First-principles data

[r2SCAN] TiV2C2 (0001) surface (space group R-3m): work function = 4.65 eV
[r2SCAN] Ba3MgSi2O8 (space group P-3m1): formation energy = -3.22 eV per atom